According to r²SCAN, a Ga atom (bonded to 4 O; 3.51 Å from the defect) at interstitial H (charge -1; as a hydroxyl; nearest metals Ga at 2.4 Å, Zn at 2.6 Å, In at 2.9 Å, Zn at 3.0 Å and Zn at 3.0 Å) in amorphous oxide with a metal composition of In:Ga:Zn = 1:3:2 (remark: such values missed their lab check; a learned potential made the glass; metals trap two of the electrons, and in HSE06 such forms are almost never as stable as charge +1; includes a lasting rearrangement of the glass) has a ⁷¹Ga NMR quadrupolar coupling parameter C_Q of 9.9 MHz and an asymmetry parameter η of the electric field gradient tensor of 0.46. According to LAK on r2SCAN geometries, the 32 In atoms in amorphous oxide with a metal composition of In:Ga:Zn = 4:2:3 (defect-free, quenched sample 6) (remark: such values missed their lab check, which had only other elements; a learned potential made the glass) has a mean absolute ¹¹⁵In quadrupolar coupling constant C_Q over all sites of 180 MHz, a mean absolute ¹¹⁵In C_Q of the 3 InO4 sites of 147 MHz, a mean absolute ¹¹⁵In C_Q of the 19 InO5 sites of 194 MHz and a mean absolute ¹¹⁵In C_Q of the 10 InO6 sites of 163 MHz. According to PBE0-D3(BJ), the gas-phase reaction GeF4(C2H4) → GeF4 + C2H4 (remark: a ligand is only loosely held) has a closest Ge···C distance to the leaving ligand in the undissociated reactant of 3.421 Å, a d_max(Ge-C) to the leaving ligand in the reactant of 3.427 Å, a total Wiberg-Mayer bond order to the leaving ligand of 0.00, a net Bader charge on the leaving group in the reactant of 0.04 e and a non-ZPE-corrected dissociation energy to fragments in their unrelaxed geometries of 17 kJ/mol. At the ωB97M-V/C-PCM//B3LYP-D4 level, water attack on cluster-modeled SiGe (GeH(GeH3)2-SiH3) with Ge-Si bond rupture in aqueous solution (3 further explicit waters, in pure water, direct path with no adduct) (remark: this method missed its lab check; ωB97M-V's barriers for Ge and SiGe are far above those from measured etch rates) shows a largest free energy barrier at 25 °C measured from the reactants or any preceding minimum of 218.9 kJ/mol and a log10 of the pseudo-first-order Eyring rate constant per bond in s⁻¹ at 25 °C in pure water of -25.6. According to PBEsol on HSE06 geometries, the model's only In atom bonded to two As, two O and one H in the InAs in a stack of Al2O3 on In-terminated InAs(001) (remark: atoms' shifts narrowly missed their lab check; one small model of the interface) has an initial-state In 3d binding-energy shift (relative to the mean line inside the InAs) of -0.55 eV. At the one-shot HSE06 on r2SCAN+rVV10 orbitals and geometries level, a substrate-free Hf0.5Zr0.5O2 film 6 cation layers thick, cut parallel to the (001) plane of the tetragonal P42/nmc crystal (indexed on a 3.6 × 3.6 × 5.2 Å cell, Hf and Zr in alternate planes, with 2 NH3 taken up on each face per 26 Å² cell) (remark: not checked against measurements) shows a polymorph energy of the bulk from which the slab was cut, measured from the monoclinic (P21/c) bulk of 125.5 meV per cation. At the r2SCAN-D4//ωB97X-D3(BJ) level, the CrO2(OH) + OH dissociation channel of the isolated CrO2(OH)2 molecule (remark: not checked against measurements; the double hybrid and the other functionals disagree) shows a D_0 of 3.79 eV. According to harmonic transition-state theory on r2SCAN+rVV10//rev-vdW-DF2, Mo(NH3)Cl3* dissociation to MoCl3* + NH3* on β-Mo2N(001) (Mo/N termination) (remark: the same calculation in rev-vdW-DF2 missed its lab check on barriers; may include the slab's own magnetism; the barrier may be far too high, as the path may not begin at the reactant's lowest pose) has a log10 of the forward rate constant in s⁻¹ at 200 °C of 7.7, a log10 of the forward rate constant in s⁻¹ at 300 °C of 8.5 and a log10 of the forward rate constant in s⁻¹ at 400 °C of 9.1. At the r²SCAN level, a Ga atom (bonded to 5 O; 3.41 Å from the defect) at interstitial H (charge -1; as H on metal; nearest metals Zn at 1.8 Å, In at 1.9 Å, Zn at 2.4 Å, In at 3.3 Å and Zn at 3.4 Å) in amorphous oxide with a metal composition of In:Ga:Zn = 2:1:2 (remark: not checked against measurements; a learned potential made the glass; usually not the lowest form at this charge; without the cell's charged background, about 0.2 eV higher per unit of positive charge; with the core hole its sign may differ) shows an initial-state Ga 1s core-level binding energy shift relative to the Ga average in the defect-free film of -0.45 eV and an initial-state ΔBE(Ga 1s) vs. the same atom without the defect of -0.20 eV. At the RPBE level, LuIr3B2 (space group P6/mmm) (remark: not checked against measurements; the lattice has imaginary phonons at 295 K in one or more functionals) shows a spin-summed Fermi surface area of 20.0 Å⁻², a Fermi velocity averaged over the Fermi surface of 5.96 ×10⁵ m/s and an electronic density of states at the Fermi energy, N(EF) of 0.322 states/(eV atom). At the r2SCAN+rVV10 level, a free-standing (011) slab of polar orthorhombic (Pca21) HfO2 with 8 cation layers (polar axis c, 1×2 cell, with 1 × (OH⁻ added on the positive face and H⁺ added on the negative face) per 74 Å² cell) (remark: not checked against measurements; sensitive to the arrangement of H; the k-mesh can miss a band edge) shows an ionization potential of the positively poled surface of 5.38 eV, an ionisation energy at the polarisation's negative face of 5.90 eV, an electron affinity (positive polarization face) of 2.32 eV, a P− surface electron affinity of 2.84 eV and a computed band gap (counting any surface states) of 3.06 eV. According to r2SCAN ΔSCF, an O atom (bonded to 3 W at 2.21 to 2.40 Å and 2 Hf at 2.29 to 2.36 Å; 1.5 Å into the monoclinic HfO2(010) from the electrode's outer plane) in a stack of sandwich of m-phase HfO2(010) between tungsten (110) slabs (oxygen content raised by 5.6 atoms per nm²) (remark: atoms' shifts narrowly missed their lab check; one small model of the interface; the oxide's binding energies are probably too high) has an O 1s XPS peak position in binding energy (EF = 0, calibrated to one measured peak) of 531.22 eV. According to HSE06 on r2SCAN geometries, an In atom (bonded to 5 O; 2.94 Å from the defect) at an O vacancy holding one H (charge +1; as H on metal; the missing O was bonded to 2 In and 2 Zn; nearest metals Zn at 1.9 Å, In at 2.1 Å, In at 2.9 Å, Zn at 3.1 Å and Ga at 3.1 Å) in amorphous oxide with a metal composition of In:Ga:Zn = 3:1:2 (remark: such values missed their lab check, which had only other elements; a learned potential made the glass) has an indium-115 quadrupolar coupling C_Q of 267 MHz. At the harmonic transition-state theory on optB88-vdW//rev-vdW-DF2 level, SiHCl_ads → SiH_ads + Cl_ads on silicon-terminated TaSi2(10-12) (remark: the same calculation in rev-vdW-DF2 missed its lab check on barriers) shows a log10 of the forward rate constant in s⁻¹ at 200 °C of 6.8, a log10 of the forward rate constant in s⁻¹ at 300 °C of 7.9, a log10 of the forward rate constant in s⁻¹ at 400 °C of 8.7 and a log10 of the backward rate constant in site⁻¹ s⁻¹ at 300 °C and unit coverages of 4.8. According to rev-vdW-DF2, Mo(CH2CHCH2)(ads) → Mo(ads) + CH2CHCH2(ads) on Mo(111) has a Mo-C bond length in the transition state (breaking bond) of 2.95 Å, a magnitude of the TS imaginary frequency with the slab atoms held fixed of 77 cm^-1, a Bader charge on the adsorbate in the transition state (net) of -0.76 e and a ZPE(TS) − ZPE(reactant state) of -0.04 eV. At the r2SCAN-D4//ωB97X-D3(BJ) level, TaCl5 + AlH(CH3)2 → TaHCl4 + Al(CH3)2Cl (gas-phase ligand exchange) (remark: not checked against measurements) shows a ΔH of reaction at 298 K of -48.0 kJ/mol. At the RPBE on r2SCAN geometries level, In on Nb's site at the top of the slip by 1/2[1-11] on (110) in Nb (space group Im-3m) (remark: not checked against measurements) shows an E_seg at the site nearest the fault plane, negative for binding of 0.050 eV. At the r2SCAN+rVV10 level, Cl substituting for Ni at the coincidence interface of NiAl(110) with two sheets of graphene (most stable site, one solute atom per 1.04 nm², matched at 9:20 surface cells, rotated by 30°, graphene strained by 0.8% and -1.2%) (remark: an idealized interface, with no sites tried inside the graphene) shows a r_min(Cl–Ni) measured from the solute of 2.27 Å, a r_min(Cl–Al) measured from the solute of 2.43 Å, a r_min(Cl–C) measured from the solute of 2.99 Å, a Cl solute charge from Bader analysis of -0.87 e and a V_Voronoi of the Cl solute of 20.2 Å3. At the LAK on r2SCAN geometries level, an O atom (bonded to 3 In and 1 Zn at 2.09 to 2.26 Å) in amorphous oxide with a metal composition of In:Ga:Zn = 2:2:1 (defect-free, quenched sample 4) (remark: such values missed their lab check; a learned potential made the glass; the sign means little, as η is near 1) shows a ¹⁷O quadrupole coupling C_Q (eQV_zz/h) of -1.71 MHz. According to transition-state theory on r2SCAN+rVV10, the reaction [C7H17NO2Si]H* + MoO2Cl2 → [C7H17NO2Si]MoO2Cl* + HCl at a full inhibitor layer of (3-aminopropyl)triethoxysilane (bound by APTES + H* → SiC7H18NO2* + C2H6O; 1.4 per nm²) on amorphous SiO2 surface bearing 4.1 OH groups per nm² (1.45 nm² cell, gas at 10 Pa) (remark: not checked against measurements; one patch of a glass that a learned potential made; the slab has a lower form; with estimated vibrations) has a log₁₀ of the net reaction rate per surface site (s⁻¹) at 250 °C, side reactions ignored of -3.0, a log₁₀ of the net reaction rate per surface site (s⁻¹) at 400 °C, side reactions ignored of -2.3 and a log₁₀ of the net reaction rate per surface site (s⁻¹) at 550 °C, side reactions ignored of -1.9. According to r2SCAN+rVV10, BuSH adsorbed on bare CoSi2(111), ending in a Si-Co-Si trilayer (coverage 0.91 per nm², intact) has an adsorption-induced deformation energy of the surface of 0.37 eV, an adsorbate strain energy (distortion/interaction analysis) of 0.09 eV, an adsorbate-surface interaction energy relative to the deformed fragments of -1.75 eV and a dispersion component of the adsorption energy from the nonlocal correlation functional of -0.43 eV. According to scalar-relativistic PBE0, a two-atom system of uncharged Cl and Bi in free space (lowest electronic state found, relative to the separate atoms) (remark: not checked against measurements) has a pair potential V(r) at r = 0.3 Å of 8227.9 eV, a pair potential V(r) at r = 0.35 Å of 5563.7 eV, a pair potential V(r) at r = 0.4 Å of 3873.5 eV, a pair potential V(r) at r = 0.45 Å of 2763.5 eV, a pair potential V(r) at r = 0.5 Å of 2023.2 eV and a pair potential V(r) at r = 0.6 Å of 1161.8 eV. At the harmonic transition-state theory on optB88-vdW//rev-vdW-DF2 level, cyclo[C(CCH2)CCCHCH]* -> CH2CC(C)CHCHC* on Ni/Si-terminated NiSi(111) (remark: the same calculation in rev-vdW-DF2 missed its lab check on barriers; the surface itself rearranges; the barrier may be too low, as DFT didn't follow the whole path; a much lower path may exist) shows a log10 of the forward rate constant in s⁻¹ at 200 °C of -8.6, a log10 of the forward rate constant in s⁻¹ at 300 °C of -4.9, a log10 of the forward rate constant in s⁻¹ at 400 °C of -2.4 and a log10 kr (s⁻¹) for the reverse reaction at 300 °C of 4.1. According to B2GP-PLYP-D3(BJ)//ωB97X-D3(BJ), the gas-phase ion-pair formation e⁻ + SbEt → Sb⁻ + C2H5⁺ + e⁻ (remark: not checked against measurements) has a thermodynamic threshold (T = 0 K) of 9.01 eV.